Computed values

Task: estimate the r²SCAN result for Pt2Ni3In4 intermetallic (P3m1, No. 156).
Answer: theoretical density 10.81 g/cc, ⟨d_NN⟩ 2.592 Å, lattice parameter along the a axis 4.177 Å, c lattice constant 10.43 Å and first-shell ⟨d⟩ at the In site 2.710 Å

Task: estimate the GGA-PBEsol result for CaZnPH (P63mc, No. 186).
Answer: theoretical density 3.526 g/cc, ⟨d_NN⟩ 2.036 Å, lattice parameter along the a axis 3.976 Å, c lattice constant 9.456 Å and first-shell ⟨d⟩ at the Zn site 1.690 Å

Q: What does r²SCAN give for zinc aluminum zirconium nitride (ZnAl2ZrN4) (Pm, No. 6)?
A: The theoretical density is 4.611 g/cc, the ⟨d_NN⟩ is 1.922 Å, the lattice parameter along the a axis is 5.313 Å, the lattice parameter b is 3.280 Å, the c lattice constant is 5.510 Å and the conventional unit-cell parameter β is 90.47 °.

Q: What does GGA-PBEsol give for Hf3TiFe2 (Amm2)?
A: The theoretical density is 11.83 g/cc, the ⟨d_NN⟩ is 2.655 Å, the lattice parameter along the a axis is 4.392 Å, the lattice parameter b is 4.395 Å, the c lattice constant is 10.11 Å and the average of the 8 shortest interatomic distances from the Fe site is 2.668 Å.